First-principles data

## unsupported (100) nanosheet comprising 6 cationic layers of orthorhombic Pbcn-Hf$_{0.5}$Zr$_{0.5}$O$_2$, hkl relative to a 4.9 Å × 5.7 Å × 5.2 Å cell, alternating Hf and Zr cation planes, each surface covered with 2 H$_2$O per 30 Å² cell
r²SCAN+rVV10 results
remark: not checked against measurements
cation sublattice layer spacing L1–L2 (L1 at the surface, both faces averaged): 2.481 angstrom
cation sublattice layer spacing L2–L3 (L1 at the surface, both faces averaged): 2.472 angstrom
cation sublattice layer spacing L3–L4 (L1 at the surface, both faces averaged): 2.475 angstrom

## freestanding (010)-oriented ZrO$_2$ thin film 6 cation layers thick, cut from the ferroelectric orthorhombic Pca2_1 phase, ε$_{biaxial}$ = -1.5%, bare slab, polar axis ∥ [001]
r²SCAN+rVV10 results
remark: not checked against measurements
cation sublattice layer spacing L1–L2 (L1 at the surface, both faces averaged): 2.322 angstrom
cation sublattice layer spacing L2–L3 (L1 at the surface, both faces averaged): 2.738 angstrom
cation sublattice layer spacing L3–L4 (L1 at the surface, both faces averaged): 2.376 angstrom

## a free-standing (100) film of 8 cation layers cut from body-centred tetragonal (P42/mnm) ZnO, indexed on a 5.5 × 5.5 × 3.3 Å cell, bare
r²SCAN+rVV10 results
remark: not checked against measurements
cation sublattice layer spacing L1–L2 (L1 at the surface, both faces averaged): 2.620 angstrom
cation sublattice layer spacing L2–L3 (L1 at the surface, both faces averaged): 2.721 angstrom
cation sublattice layer spacing L3–L4 (L1 at the surface, both faces averaged): 2.743 angstrom
cation sublattice layer spacing L4–L5 (L1 at the surface, both faces averaged): 2.744 angstrom

## (10$\bar{1}$0) slab in vacuum with 6 cation layers cleaved from bulk wurtzite GaN (space group P6_3mc), 2 by 1 cell, each surface having taken up 2 HCl for every 33 Å²
r²SCAN+rVV10 results
remark: not checked against measurements
cation sublattice layer spacing L1–L2 (L1 at the surface, both faces averaged): 2.765 angstrom
cation sublattice layer spacing L2–L3 (L1 at the surface, both faces averaged): 2.755 angstrom
cation sublattice layer spacing L3–L4 (L1 at the surface, both faces averaged): 2.755 angstrom

## unsupported ultrathin film of rutile-phase TiO$_2$ (P42/mnm) consisting of 3 cation planes parallel to (110), clean surface
r²SCAN+rVV10 results
remark: not checked against measurements
cation sublattice layer spacing L1–L2 (L1 at the surface, both faces averaged): 3.244 angstrom

## a free-standing (112) film of 8 cation layers cut from tetragonal (P42/nmc) HfO2, indexed on a 3.6 × 3.6 × 5.2 Å cell, with 3 × (O replaced by NH) on each face per 36 Å² cell
r²SCAN+rVV10 results
remark: not checked against measurements
cation sublattice layer spacing L1–L2 (L1 at the surface, both faces averaged): 1.543 angstrom
cation sublattice layer spacing L2–L3 (L1 at the surface, both faces averaged): 1.893 angstrom
cation sublattice layer spacing L3–L4 (L1 at the surface, both faces averaged): 1.826 angstrom
cation sublattice layer spacing L4–L5 (L1 at the surface, both faces averaged): 1.778 angstrom

## a free-standing (01-11) film of 6 cation layers cut from hexagonal (P-3m1) La2O3, indexed on a 3.9 × 3.9 × 6.1 Å cell, 2×1 cell, with 1 NH3 taken up on each face per 55 Å² cell
r²SCAN+rVV10 results
remark: not checked against measurements
cation sublattice layer spacing L1–L2 (L1 at the surface, both faces averaged): 2.942 angstrom
cation sublattice layer spacing L2–L3 (L1 at the surface, both faces averaged): 3.008 angstrom
cation sublattice layer spacing L3–L4 (L1 at the surface, both faces averaged): 2.956 angstrom

## a free-standing (10-10) film of 2 cation layers cut from wurtzite (P63mc) AlN, bare
r²SCAN+rVV10 results
remark: not checked against measurements; it may have no barrier to the lower form; only metastable
cation sublattice layer spacing L1–L2 (L1 at the surface, both faces averaged): 2.538 angstrom